Computed values

PBEsol ΔSCF on r2SCAN+rVV10 geometries run on hydroxylated α-Al₂O₃(0001) surface with 15.3 bridging OH groups per nm², Si atom (bonded to 2 H and 2 Cl, and to O of the surface) of intact adsorbed SiH2Cl2, 0.73 nm⁻² coverage (remark: not checked against measurements; a bond of the surface opens) finished: Si 2p3/2 binding energy shift with respect to Si bound to 2 H and 2 Cl atoms in gaseous SiH₂Cl₂ = -2.54 eV
ωB97X-D3(BJ) run on gaseous InOF, name: fluorooxoindium finished: stockholder (Hirshfeld) charge on In = 0.83 e, stockholder (Hirshfeld) charge on O = -0.51 e, stockholder (Hirshfeld) charge on F = -0.32 e